DFT results

Within r2SCAN+rVV10, a top Si atom (originally bonded to 4 O) carrying 3 CH3COO (the surface has 3 H on its O atoms) on amorphous SiO2 with 1.4 free OH per nm² (1.45 nm² cell) (remark: a state may be metastable; another Si also takes a fifth neighbour, which the equation doesn't show; one patch of a glass that a learned potential made; the site is in a strained three-membered ring; the surface is metastable, as it has a lower form) is found to have an outward displacement of the Si atom of 0.89 Å.

An In atom (bonded to 5 O; 3.73 Å from the defect) at an O vacancy with one H 3.1 Å away (charge -1; as H on metal; the missing O was bonded to 4 In; the metals nearest to the vacant site are In at 1.7 Å, In at 1.9 Å, In at 2.2 Å, In at 3.1 Å and In at 3.7 Å) in amorphous In-Ga-Zn oxide (In:Ga:Zn = 10:1:1) was studied in r2SCAN (remark: not checked against measurements; a learned potential made the glass; it may ionize in a larger cell; metals trap two of the electrons, and in HSE06 such forms are almost never as stable as charge +1; without the cell's charged background, about 0.2 eV higher per unit of positive charge; with the core hole its sign may differ), where its initial-state In 1s binding-energy shift (relative to its element's mean in the defect-free film) equals -0.08 eV and its initial-state In 1s binding-energy shift (relative to the same atom without the defect) equals -0.01 eV.

The etch step *OH + *OH → *O + H2O(g) (H2O forming from OH and a neighbouring OH; once the site has reacted with 2 HCl) on WO$_3$(001) (monoclinic phase, bare surface) (1.08 nm² cell) was studied in r2SCAN+rVV10 (remark: not checked against measurements; the initial surface may have a lower form), where its reaction energy (to the separated products) equals 1.38 eV.

Within HSE06, a substitutional sulfur impurity at the nitrogen site adjacent to a substitutional hafnium impurity at the aluminum site in AlN (aluminum nitride) (charge 0, spin 1, about C3v symmetry) is found to have a net spin on all the Al atoms of 0.51 electrons, a net spin on all the Hf atoms of 0.91 electrons, a net spin on all the N atoms of 0.41 electrons and a net spin on all the S atoms of 0.18 electrons.

Within PBE0-D3(BJ)/SMD//B3LYP-D4, the transformation of HOCl plus SiH$_2$(GeH$_3$)$_2$ into HCl plus SiH(OH)(GeH$_3$)$_2$ under aqueous conditions (undissociated molecules at 1 mol/L in pure water, no explicit solvent) (remark: checked against only a few measurements) is found to have a Gibbs energy of reaction at 25 °C of -311.9 kJ/mol.

Within r2SCAN, an extra C atom in amorphous MoN (in one cell, at the highest saddle of the easiest endless path, with nearby atoms N 1.95, N 1.97, Mo 2.01, Mo 2.10, Mo 2.15 Å away, without zero-point energy) (remark: not checked against measurements; a most stable site has a host atom moved to another place, and a lower one may have been missed; for H in metallic glasses such barriers are mostly above the measured ones; a learned potential made the glass) is found to have an activation energy of diffusion of 3.42 eV.

Within PW6B95-D3(BJ)//ωB97X-D3(BJ), the product complex of the gas-phase protolysis MnCp2 + HBr → MnCpBr + CpH (sextet) (remark: not checked against measurements; a ground state's spin is unsure) is found to have an enthalpy at 298 K relative to the separated reactants of -95.2 kJ/mol.

Within HSE06, a substitutional beryllium impurity at the silicon site in zinc-blende SiC (3C polytype, charge 0, spin 1, about C2v symmetry, nucleus: Si with 4 C at 1.87 to 1.90 Å, 1.87 Å from the atom with the most spin, mean of 2 alike) (remark: the isotropic part lacks core polarization) is found to have a principal ²⁹Si hyperfine value (smallest in size) of 9.78 MHz, a principal ²⁹Si hyperfine value (middle in size) of 11.7 MHz and a principal ²⁹Si hyperfine value (largest in size) of 12.4 MHz.

Within r2SCAN+rVV10, the reaction MgCl2(N2H4)2* + 2 H* (on O) → Mg vacancy holding 2 H + MgCl2(N2H4)2(g) at a top Mg atom (originally bonded to 5 O) on bare MgO(100) (1.41 nm² cell) (remark: not checked against measurements; a state may be metastable) is found to have a desorption energy of the etch product of 3.03 eV.

An O atom (bonded to 1 Ga and 2 Zn; 3.50 Å from the defect) at an O vacancy (charge +2; the missing O was bonded to 1 Ga and 3 Zn; nearest metals Zn at 2.0 Å, Zn at 2.5 Å, Zn at 2.8 Å, Zn at 2.8 Å and Ga at 3.0 Å) in a-In–Ga–Zn–O with cation ratio In:Ga:Zn = 1:3:6 was studied in r2SCAN (remark: not checked against measurements; a learned potential made the glass; includes a lasting rearrangement of the glass; without the cell's charged background, about 0.2 eV higher per unit of positive charge; with the core hole its sign may differ), where its initial-state O 1s binding-energy shift (relative to its element's mean in the defect-free film) equals 0.51 eV and its initial-state O 1s binding-energy shift (relative to the same atom without the defect) equals 0.32 eV.

Within LDA on r2SCAN+rVV10 geometries, a shorted metal/ferroelectric/metal capacitor with a tetragonal PbTiO$_3$ (001) film (space group P4mm) between a SrO-ended SrRuO$_3$(001) bottom contact and an Ag(001) top contact (17 cation planes thick, ending in TiO2, cubic perovskite SrRuO3 and fcc Ag strained to fit the film, abrupt single-domain model, polarized away from the top interface) (remark: the same calculation in HSE06 missed its lab check; the top electrode is strained by up to 5.0%; sensitive to the k-mesh; carriers spilled into the film in r2SCAN+rVV10, so barriers and fields reflect a pinned band edge, not the interface) is found to have an electron barrier (interface that the polarization points away from) of 0.70 eV, an electron barrier (interface that the polarization points toward) of -0.37 eV, a hole barrier (interface that the polarization points away from) of 0.87 eV and a hole barrier (interface that the polarization points toward) of 1.94 eV.

Within ωB97M-V/SMD//B3LYP-D4, the second intermediate of the Ge(SiH$_3$)(OH)$_2$–SiH$_3$ cluster (modelling SiGe) during hydrolytic cleavage of its Ge–Si bond in water (4 further explicit waters, in pure water, associative path; at this point: with the bond broken and a new group on the center) is found to have an intrinsic atomic orbital charge on the central Ge of 1.31 e and an intrinsic atomic orbital charge on the leaving Si of -0.25 e.

Within HSE06 ΔSCF on r2SCAN+rVV10 geometries, a Ta atom (bonded to 5 Cl, and to O of the surface) of intact adsorbed TaCl5 on bare monoclinic HfO2(001) (coverage 0.95 per nm²) (remark: not checked against measurements; the surface is metastable, as it has a lower form; at best metastable, as a reacted form is lower; less sure for a transition metal in a compound) is found to have a core-level Ta 4f7/2 binding-energy shift (relative to Ta bonded to 5 Cl in gaseous TaCl5) of -1.19 eV.

the aqueous conversion of [CrO3(C2H4O2)] (tetrahedral, singlet, ligand bound by 1 carboxyl O, protonated at carboxyl O) to [CrO2(C2H3O2)(OH)] (tetrahedral, singlet, ligand bound by 1 carboxyl O) (balanced by liquid water; ligand, in any protonation state: acetate) was studied in ωB97M-V/SMD//B3LYP-D4 with no outer waters (remark: not checked against measurements), where its standard Gibbs energy change at 25 °C equals 5.8 kJ/mol.

gas-phase decomplexation of tetrahydrofuran from Fe(CO)$_3$(thf) (thf: tetrahydrofuran) was studied in B2GP-PLYP-D3(BJ)//ωB97X-D3(BJ) (remark: not checked against measurements; spin-contaminated), where its bond dissociation energy at 0 K equals 0.63 eV.

Within DD-RSH-CAM, a substitutional selenium impurity at the oxygen site in Pb$_2$ZrTiO$_6$ (lead zirconium titanium oxide) in No. 160 (on the 9b site with 1 Ti + 1 Zr neighbours at a mean 2.05 Å) (remark: a lower state may be missing; an unsure finite-size correction) is found to have a transition level above valence band (+6/0) of 1.59 eV and a transition level below conduction band (+6/0) of 2.82 eV.